Computed values

BiIn$_{2}$Ni$_{3}$ [P6$_{3}$/mmc, No. 194]
functional: DFT-r2SCAN
volume: 17.9 Å³ per atom

Mo$_{2}$HfSi$_{3}$C$_{6}$ [P3m1, No. 156]
functional: DFT-PBEsol
remark: doubtful: the average over energy may be far from the value at the Fermi level itself, and can even change the other way
density of states within about 0.4 eV of the Fermi level: 0.406 states/eV per atom